orthorhombic YZnZr2 (space group Immm)
functional: r²SCAN
interband ε2 (0.5 eV): 62
interband ε2 (0.75 eV): 34
interband ε2 (1 eV): 28
interband ε2 (1.25 eV): 30
interband ε2 (1.5 eV): 30
interband ε2 (2 eV): 21

orthorhombic IrRu5Sc6 (space group Immm)
functional: r²SCAN
mean interband ε2 from 800 to 2500 nm: 7.1